First-principles data

Nb3B2 (P4/mbm) was studied in DFT-LDA, where its density of states within about 0.4 eV of the Fermi level equals 0.317 states/eV per atom.

Within HISS, a (001) film of MgAs2 (about 8 Å thick, with Bi for the outermost As) is found to have a calculated band gap of 1.69 eV.